First-principles data

r2SCAN run on W(Ta) Σ3 (111)/[1-10] symmetric tilt grain boundary, bcc W host with Ta at the boundary, most energetically favourable site, 1 impurity atom per 0.70 nm² finished: shortest Ta-W distance from the solute = 2.89 Å, Bader charge of the Ta solute = 1.00 e, Voronoi volume of the Ta solute = 19.4 Å³